Calculated properties

aluminum nitride, native nitrogen interstitial next to scandium incorporated on the aluminum sublattice (N_i–Sc_Al), charge state -1; r2SCAN (remark: such values missed their lab check); initial-state N 1s binding-energy shift from the perfect crystal (one atom 3.1 Å from the defect's centre, the higher in value of 2 sorts there): -0.76 eV; initial-state N 1s binding-energy shift from the perfect crystal (one atom 3.5 Å from the defect's centre): -0.86 eV; initial-state N 1s binding-energy shift from the perfect crystal (one atom 3.9 Å from the defect's centre, the lower in value of 2 sorts there): -0.32 eV; initial-state N 1s binding-energy shift from the perfect crystal (one atom 3.9 Å from the defect's centre, the higher in value of 2 sorts there): -0.06 eV
hexagonal boron nitride, nitrogen on the boron site next to aluminum incorporated on the boron sublattice (N_B–Al_B), 0 charge state, lattice parameters fixed at experimental values; r2SCAN (remark: such values missed their lab check); initial-state N 1s binding-energy shift from the perfect crystal (one atom 3.0 Å from the defect's centre): 1.43 eV